| compound | symmetry | theory | mixing energy relative to Bi3GaS3Te3 and Bi3GaS3Se3 in the Pm structure [meV atom⁻¹] |
|---|---|---|---|
| GaBi3S3Te2Se | Pm | r2SCAN+rVV10 | -0.244 |